Computed values

CaO(100) covered by TaMoN(001) was studied in r2SCAN+rVV10, where its minimum distance across the interface d<sub>min</sub> equals 2.30 Å and its interfacial dipole energy equals 1.24 eV.